At the TASK level, trigonal Bi2 Ga2 Se5 in P$\bar{3}$m1, No. 164 shows a density of states N(E) averaged over approximately E$_{F}$ ± 0.2 eV of 0.139 states/eV per atom. At the SOGGA11 level, tetragonal Li8 Pt1 in I4/mmm, No. 139 shows a density of states N(E) averaged over approximately E$_{F}$ ± 0.2 eV of 0.422 states/eV per atom. At the r²SCAN level, tetragonal N5 Ti4 W1 in I4/mmm, No. 139 shows a density of states N(E) averaged over approximately E$_{F}$ ± 0.2 eV of 0.439 states/eV per atom. At the optB86b-vdW level, rhombohedral Cd1 F6 Ir1 in R$\bar{3}$, No. 148 shows a density of states N(E) averaged over approximately E$_{F}$ ± 0.2 eV of 0.865 states/eV per atom, a spin polarization around the Fermi energy of -97.04 % and a maximum spin magnetic moment on a single atom of 0.697 μB. According to HSE06, tetragonal Bi1 Mg1 Zr1 in P4/nmm, No. 129 has a density of states N(E) averaged over approximately E$_{F}$ ± 0.2 eV of 0.209 states/eV per atom. At the PBEsol level, tetragonal Mo4 V3 in I4/mmm, No. 139 (+1.5% biaxial strain in the (110) plane, other dimensions held) shows a density of states N(E) averaged over approximately E$_{F}$ ± 0.2 eV of 0.629 states/eV per atom, a strain energy of 10.50 meV per atom and an average in-plane stress (tensile positive) of 7.698 GPa. At the r²SCAN level, rhombohedral Gd1 In1 Ni1 Pd3 in R3m, No. 160 shows a density of states N(E) averaged over approximately E$_{F}$ ± 0.2 eV of 0.506 states/eV per atom, a spin polarization around the Fermi energy of 12.65 % and a maximum spin magnetic moment on a single atom of 6.825 μB. According to PBEsol+D3(BJ), tetragonal InBi (indium bismuthide) in P4/nmm, No. 129 (+4.5% biaxial strain in the (100) plane) (remark: doubtful) has a density of states N(E) averaged over approximately E$_{F}$ ± 0.2 eV of 0.315 states/eV per atom and an average Fermi velocity of 6.251 10⁵ m/s. At the rev-vdW-DF2 level, trigonal Nb1 S6 Ta2 in P$\bar{3}$1m, No. 162 shows a density of states N(E) averaged over approximately E$_{F}$ ± 0.2 eV of 0.522 states/eV per atom. According to HSE06, In5N4P in R3m (+2% uniaxial strain along [11-20]) has a density of states N(E) averaged over approximately E$_{F}$ ± 0.2 eV of 0.056 states/eV per atom. At the HSE06 level, Pb4Ge3Sn in Cmm2 (+3% biaxial strain in the (100) plane, other dimensions held) shows a density of states N(E) averaged over approximately E$_{F}$ ± 0.2 eV of 0.219 states/eV per atom. At the HSE06 level, CdSn2HgSe4 in P2/m (on the lattice of MgSn2HgSe4) shows a density of states N(E) averaged over approximately E$_{F}$ ± 0.2 eV of 0.169 states/eV per atom. At the HSE06 level, tetragonal Fe2 Ni1 W1 in P4/mmm, No. 123 (remark: doubtful) shows a density of states N(E) averaged over approximately E$_{F}$ ± 0.2 eV of 0.438 states/eV per atom, a spin polarization around the Fermi energy of 2.40 % and a maximum spin magnetic moment on a single atom of 2.102 μB. According to r²SCAN, Nb2Mn4GeSi in P4/mmm (remark: doubtful: it relaxed to a cell whose proportions differ from the given one's by over 8%) has a density of states N(E) averaged over approximately E$_{F}$ ± 0.2 eV of 0.447 states/eV per atom, a spin polarization around the Fermi energy of -16.03 %, an arithmetic mean of the Voigt and Reuss shear moduli of 51.82 GPa, a VRH-averaged elastic modulus E of 133.0 GPa, a C$_{11}$ of 168.4 GPa and a C$_{12}$ of 71.81 GPa. According to r2SCAN+rVV10, rhombohedral Al2 Co5 Mo1 in R$\bar{3}$m, No. 166 (remark: doubtful) has a density of states N(E) averaged over approximately E$_{F}$ ± 0.2 eV of 0.549 states/eV per atom, a spin polarization around the Fermi energy of -11.92 % and a maximum spin magnetic moment on a single atom of 2.159 μB. At the r²SCAN level, trigonal C5 Mo1 Si3 V1 in P3m1, No. 156 (on the lattice of TaMoSi3C5) shows a density of states N(E) averaged over approximately E$_{F}$ ± 0.2 eV of 0.296 states/eV per atom.